When the gas-phase dissociative electron attachment e⁻ + TiF4(NMe3) → TiF3(NMe3)⁻ + F is calculated with B2GP-PLYP-D3(BJ)//ωB97X-D3(BJ) (remark: not checked against measurements; a ground state's spin is unsure), the reaction threshold energy from thermochemistry at 0 K is 5.67 eV.
When the gas-phase dissociative electron attachment e⁻ + GeCl2(OMe) → GeCl2⁻ + OCH3 is calculated with PBE0-D3(BJ)//ωB97X-D3(BJ) (remark: not checked against measurements), the reaction threshold energy from thermochemistry at 0 K is 0.14 eV.
We ran B2GP-PLYP-D3(BJ)//ωB97X-D3(BJ) on the gas-phase dissociative ionization e⁻ + Nb(OEt)3 → Nb(OEt)2 + OEt⁺ (rearranged) + 2 e⁻ (remark: not checked against measurements) and found that its reaction threshold energy from thermochemistry at 0 K is 10.56 eV.
We ran ωB97M-V//ωB97X-D3(BJ) on the gas-phase ion-pair formation e⁻ + CHClBrI → CHClBr⁺ + I⁻ + e⁻ (remark: not checked against measurements) and found that its reaction threshold energy from thermochemistry at 0 K is 7.02 eV.
We ran CCSD(T)//ωB97X-D3(BJ) on F-atom loss on electron ionization of gaseous GeF3Br (products: GeF2Br⁺ + F + 2 e⁻) (remark: not checked against measurements) and found that its reaction threshold energy from thermochemistry at 0 K is 14.42 eV.
When the gas-phase dissociative electron attachment e⁻ + Rh(MeCp) → Rh + MeCp⁻ is calculated with B2GP-PLYP-D3(BJ)//ωB97X-D3(BJ) (remark: not checked against measurements; a ground state's spin is unsure; an atom's spin-orbit lowering may be too small), the reaction threshold energy from thermochemistry at 0 K is 1.49 eV.
We ran PBE0-D3(BJ)//ωB97X-D3(BJ) on the gas-phase dissociative electron attachment e⁻ + InMe(NHtBu) → In(NHtBu)⁻ + CH3 (remark: not checked against measurements) and found that its reaction threshold energy from thermochemistry at 0 K is 0.63 eV.
When the gas-phase electron-impact dissociative ionization In(SiH3)2 + e⁻ → SiH3⁺ + In(SiH3) + 2e⁻ is calculated with r²SCAN-D4//ωB97X-D3(BJ) (remark: not checked against measurements), the reaction threshold energy from thermochemistry at 0 K is 9.64 eV.
We ran r²SCAN-D4//ωB97X-D3(BJ) on the CoCl(OH) + Cl⁺ + 2e⁻ channel in the electron ionization of gas-phase CoCl2(OH) (remark: not checked against measurements) and found that its reaction threshold energy from thermochemistry at 0 K is 15.70 eV.
When the gas-phase ion-pair formation e⁻ + HN3 → N2H⁻ (as loosely held pieces) + N⁺ + e⁻ (parent molecule: hydrazoic acid) is calculated with B2GP-PLYP-D3(BJ)//ωB97X-D3(BJ) (remark: not checked against measurements), the reaction threshold energy from thermochemistry at 0 K is 17.99 eV.
We ran ωB97M-V//ωB97X-D3(BJ) on the gas-phase dissociative ionization e⁻ + WO2I → WOI + O⁺ + 2 e⁻ (remark: not checked against measurements) and found that its reaction threshold energy from thermochemistry at 0 K is 20.75 eV.
We ran ωB97M-V//ωB97X-D3(BJ) on the gas-phase dissociative electron attachment e⁻ + IrCp(CO)(NMe3) → IrCp(CO)⁻ + NMe3 (remark: not checked against measurements) and found that its reaction threshold energy from thermochemistry at 0 K is 0.21 eV.
When dissociative electron capture by gaseous SbO2(OH) to give SbO(OH)⁻ and atomic oxygen is calculated with PBE0-D3(BJ)//ωB97X-D3(BJ) (remark: not checked against measurements), the reaction threshold energy from thermochemistry at 0 K is 0.75 eV.
We ran r²SCAN-D4//ωB97X-D3(BJ) on the gas-phase dipolar dissociation e⁻ + Ir(OAc) → Ir⁺ + OAc⁻ + e⁻ (remark: not checked against measurements; a ground state's spin is unsure) and found that its reaction threshold energy from thermochemistry at 0 K is 8.96 eV.
When the gas-phase dissociative electron attachment e⁻ + PMe2(SMe) → PMe2 + SMe⁻ is calculated with PBE0-D3(BJ)//ωB97X-D3(BJ) (remark: not checked against measurements), the reaction threshold energy from thermochemistry at 0 K is 1.11 eV.
We ran B2GP-PLYP-D3(BJ)//ωB97X-D3(BJ) on the reaction BH(NH2)(g) + e⁻ → B(NH2)(g) + H⁻(g) (remark: not checked against measurements) and found that its reaction threshold energy from thermochemistry at 0 K is 2.51 eV.